Calculated properties

Task: estimate the r2SCAN+rVV10 result for hydridodimethylaluminium adsorbed on a full inhibitor layer of (dimethylamino)trimethylsilane (bound by SiMe3(NMe2) + H* → SiC3H9* + C2H7N; 0.7 per nm²) on methylated amorphous SiO2 with 2.8 Si-CH3/nm² and 1.4 OH/nm² (model of SiOCH) (1.45 nm² cell) (remark: one patch of a glass that a learned potential made; the slab may have a lower form).
Answer: closest approach of the molecule's Al to any surface O atom 2.06 angstrom, vertical distance of the precursor's Al above the undisturbed layer's highest heavy atom -1.4 angstrom and q_Bader of the adsorbed molecule 0.03 e